First-principles data

compound & system & method & density of states within about 0.2 eV of the Fermi energy [states/eV per atom] \\
\hline
Pt$_5$In & (010) thin film, thickness ≈ 8 Å, indexed as {110} in the underlying cubic cell & HISS & 0.587 \\